Q: What does HSE06-D3(BJ)//r2SCAN+rVV10 give for the reaction Zn(CH3)2(g) + H* → ZnCH3* + CH4(g) (exchange with a surface group; the molecule's C atom bonds to the surface group's H atom, and the rest of the molecule stays on the surface) at a surface P atom on H-covered InP(001)-2×2 (one H on each dimer, 1.39 nm² cell) (remark: not checked against measurements)?
A: The desorption energy of the gaseous product is 0.18 eV.

Q: What does RPBE//r2SCAN+rVV10 give for the etch step (*O)2SiF2 + HF(g) + NH3(g) → (*O)SiF3 + *OH + NH3(g) (HF breaking the Si-O back bond, with NH3 as the proton's relay; once the site has reacted with 1 HF) on amorphous SiO2 surface bearing 1.4 free OH groups per square nanometer (reacting Si: initial d(Si-F) = 1.58, 1.58 Å, d(Si-O) = 1.59, 1.60 Å, 1.60 Å bond broken, 1.45 nm² supercell) (remark: not checked against measurements; a better way to the gas may need less; one patch of a glass that a learned potential made; one site of one small amorphous model; the surface is metastable, as it has a lower form)?
A: The desorption energy of the gaseous product is 0.28 eV.

Q: What does ωB97M-V//r2SCAN+rVV10 give for the reaction O-H* + CoCp(CO)2 → O-Co(CO)2* + CpH (first ligand exchange) on hydroxylated (0001) surface of α-Al2O3 with a bridging OH density of 15.3 nm⁻² (1.37 nm² surface cell) (remark: not checked against measurements; includes a rearrangement after desorption; other bonds change too)?
A: The desorption energy of the gaseous product is -1.09 eV.

Task: estimate the r2SCAN+rVV10 result for the reaction N-H* + Mg(EtCp)2 → N-Mg(EtCp)* + EtCpH (first ligand exchange) on β-Si3N4(0001) with NH2 at 6.0 × 10¹⁴ cm⁻² and NH at 6.0 × 10¹⁴ cm⁻² (1.50 nm² supercell) (remark: not checked against measurements; includes a rearrangement after desorption).
Answer: desorption energy of the gaseous product -0.02 eV

Task: estimate the HSE06-D3(BJ)//r2SCAN+rVV10 with a ωB97M-V cluster correction result for the reaction O-H* + AlMe3 → O-AlMe2* + CH4 (first ligand exchange) on Si(111), with one OH on each top Si atom (1.15 nm² supercell) (remark: not checked against measurements; includes a rearrangement after desorption).
Answer: desorption energy of the gaseous product -0.21 eV

Q: What does HSE06-D3(BJ)//r2SCAN+rVV10 give for the etch step *OH + *OH → *O + H2O(g) (H2O forming from OH and a neighbouring OH; once the site has reacted with 2 HF) on wurtzite-phase ZnO (10-10) surface without adsorbates (1.34 nm² surface cell) (remark: not checked against measurements; a better way to the gas may need less; includes a rearrangement after desorption)?
A: The desorption energy of the gaseous product is 1.73 eV.

Q: What does rev-vdW-DF2//r2SCAN+rVV10 give for the etch step *Hf + *OH + HCl(g) → *Hf-Cl + H2O(g) (HCl turning OH into H2O) on amorphous HfO2 slab with an areal density of 6.7 OH per nm² (1.19 nm² surface cell) (remark: not checked against measurements; a better way to the gas may need less; one patch of a glass that a learned potential made)?
A: The desorption energy of the gaseous product is 1.04 eV.

Q: What does HSE06-D3(BJ)//r2SCAN+rVV10 give for the etch step *SbH2 + *SbH → *Sb + SbH3(g) (SbH3 forming from SbH2 and a neighbouring SbH; once the site has reacted with 3 HCl) on clean GaSb(110) surface (1.58 nm² surface cell) (remark: not checked against measurements; a better way to the gas may need less; includes a rearrangement after desorption; other bonds change too)?
A: The desorption energy of the gaseous product is 1.00 eV.